Simulation summary

ThFe2B2 [I4/mmm, no. 139]; DFT (PBEsol); total magnetic moment per atom 0.00 Bohr magnetons per atom
ordered K0.75Li2.25Bi [Pm-3m, no. 221]; HSE06 hybrid DFT; calculated direct band gap 0.29 eV